Mo(110) slab with a p(2×1) array of O adatoms in threefold-coordinated hollows (½ monolayer), surface Mo atom (bonded to O and 10 Mo, and to Zn of the adsorbate; 1.2 Å below the adsorbate-free surface's top heavy atom) beside intact adsorbed ZnEt2, coverage 0.89 per nm²
functional: RPBE ΔSCF on r2SCAN+rVV10 geometries
remark: its lab check passed, but had no case like this; at best metastable, as a reacted form is lower
Mo 3d5/2 binding energy (referenced to the Fermi level, calibrated to one measured line): 227.91 eV
Mo 3d5/2 BE shift from the substrate signal: 0.01 eV